compound	case	method	remark	quadrupole coupling C_Q of ¹⁷O [MHz]	field-gradient asymmetry η
amorphous InGaZnO4	O atom (bonded to 1 In, 1 Ga and 2 Zn; 2.62 Å from the defect) at an O vacancy holding one H (charge +1; as H on metal; the missing O was bonded to 1 In and 3 Zn; nearest metals Zn at 1.8 Å, Zn at 2.0 Å, In at 2.2 Å, Zn at 2.6 Å and Ga at 3.3 Å)	DFT-r2SCAN	such values missed their lab check; a learned potential made the glass	2.45	0.65